Calculated properties

- bixbyite In2O3 (space group Ia-3), interstitial N, net spin 2 μB at charge +1 and 1 μB at charge 0: DD-r²SCAN (remark: such values missed their lab check) vertical excitation energy from the defect level to the CBM, initial charge state 0 1.99 eV
- monoclinic hafnium oxide (space group P21/c), nearest-neighbor Ta_Hf–Ba_Hf pair, N↑ − N↓ equivalent to 1 μB at q = +2 and 0 μB at q = +1: HSE06 hybrid DFT (remark: the host also self-traps holes; such energies were too low in their lab check) vertical absorption energy for exciting a valence band electron to the defect at charge +2 2.06 eV
- monoclinic gallium oxide, Ta_Ga defect, at the Ga site with 6 O neighbors (average distance 2.00 Å), spin moment 0 μB in the +2 charge state and 1 μB in the +1 charge state: DD-r²SCAN (remark: such values missed their lab check) vertical excitation energy from the defect level to the CBM, initial charge state +1 2.23 eV
- monoclinic zirconia, Y_Zr defect, total spin moment of 2 μB in the +1 charge state and 1 μB in the 0 charge state, with a metastable structure in the 0 charge state: DD-r²SCAN (remark: the same atoms are lower as another defect; the host also self-traps holes; such values missed their lab check) vertical absorption energy for exciting a valence band electron to the defect at charge +1 2.16 eV
- hexagonal boron nitride, Al_B defect, N↑ − N↓ equivalent to 0 μB at q = 0 and 1 μB at q = -1: DD-r²SCAN (remark: one charge is never the lowest (negative U); such values missed their lab check) vertical excitation energy from the defect level to the CBM, initial charge state -1 2.94 eV, vertical emission energy for radiative hole capture at charge state -1 3.80 eV
- zinc-blende InP (space group F-43m), Sb on In's site, net spin 1 μB at charge +1 and 0 μB at charge 0: r2SCAN meta-GGA (remark: such energies were too low in their lab check) vertical excitation energy from the defect level to the CBM, initial charge state 0 0.31 eV, vertical emission energy for radiative hole capture at charge state 0 0.72 eV
- hexagonal lanthanum oxide, vanadium substituting for La, total spin moment of 3 μB in the -1 charge state and 4 μB in the -2 charge state, with a metastable structure in the -1 charge state: DD-r²SCAN (remark: it has rearranged away from the named sites; such values missed their lab check) vertical excitation energy from the defect level to the CBM, initial charge state -2 2.04 eV
- HfZrO4 (space group Pc), F on O's site next to interstitial H, on the O site with 1 Hf + 2 Zr neighbours at a mean 2.11 Å, net spin 0 μB at charge +2 and 1 μB at charge +1: r2SCAN meta-GGA (remark: one charge is never the lowest (negative U); the pair isn't bound at some charges; such energies were too low in their lab check) vertical excitation energy from the defect level to the CBM, initial charge state +1 0.97 eV
- rutile TiO2 (space group P42/mnm), Hg on Ti's site, net spin 1 μB at charge +1 and 0 μB at charge 0: HSE06 hybrid DFT (remark: one charge is never the lowest (negative U); depends on the cell's size; the host also self-traps holes; such energies were too low in their lab check) vertical absorption energy for exciting a valence band electron to the defect at charge +1 1.81 eV
- InGaZnO4 (IGZO) (space group P2/m), nearest-neighbor O_i–Al_Ga pair, ordered cation arrangement, net magnetization 1 μB (q = -1), 0 μB (q = -2), local-minimum rather than ground-state structure for q = -2: HSE06 hybrid DFT (remark: one charge is never the lowest (negative U); the pair isn't bound at some charges; such energies were too low in their lab check) vertical excitation energy from the defect level to the CBM, initial charge state -2 1.95 eV, vertical emission energy for radiative hole capture at charge state -2 1.07 eV
- ZrSiO4 (zirconium silicate) (space group I41/amd), F_O defect, N↑ − N↓ equivalent to 0 μB at q = +1 and 1 μB at q = 0: r2SCAN meta-GGA (remark: one charge is never the lowest (negative U); such energies were too low in their lab check) vertical excitation energy from the defect level to the CBM, initial charge state 0 0.97 eV, vertical emission energy for radiative hole capture at charge state 0 4.27 eV
- α-alumina, nearest-neighbor H_i–Si_Al pair, N↑ − N↓ equivalent to 0 μB at q = 0 and 1 μB at q = -1: r2SCAN meta-GGA (remark: such energies were too low in their lab check) vertical excitation energy from the defect level to the CBM, initial charge state -1 3.26 eV, vertical emission energy for radiative hole capture at charge state -1 3.90 eV
- HfSiO4 (space group I41/amd), Ti on Hf's site, net spin 1 μB at charge -1 and 2 μB at charge -2: HISS (remark: such values missed their lab check) vertical excitation energy from the defect level to the CBM, initial charge state -2 2.56 eV, vertical emission energy for radiative hole capture at charge state -2 5.64 eV, vertical absorption energy for exciting a valence band electron to the defect at charge -1 8.16 eV
- 4H-silicon carbide (space group P63mc), nearest-neighbor Sc_Si–O_C pair, hk pair with h on the C sublattice and k on the Si sublattice, net magnetic moment 1 μB when the charge is 0 and 0 μB when it is -1: r2SCAN meta-GGA (remark: such energies were too low in their lab check) vertical excitation energy from the defect level to the CBM, initial charge state -1 0.93 eV, vertical emission energy for radiative hole capture at charge state -1 1.67 eV
- AlN (aluminum nitride), nearest-neighbor H_i–Ca_Al pair, total spin moment of 0 μB in the 0 charge state and 1 μB in the -1 charge state, with a metastable structure in the -1 charge state: HSE06 hybrid DFT (remark: one charge is never the lowest (negative U); such energies were too low in their lab check) vertical excitation energy from the defect level to the CBM, initial charge state -1 3.60 eV, vertical emission energy for radiative hole capture at charge state -1 2.00 eV
- Si (silicon), nearest-neighbor O_i–F_i pair, N↑ − N↓ equivalent to 0 μB at q = +1 and 1 μB at q = 0: r2SCAN meta-GGA (remark: one charge is never the lowest (negative U); such energies were too low in their lab check) vertical excitation energy from the defect level to the CBM, initial charge state 0 0.51 eV, vertical emission energy for radiative hole capture at charge state 0 0.26 eV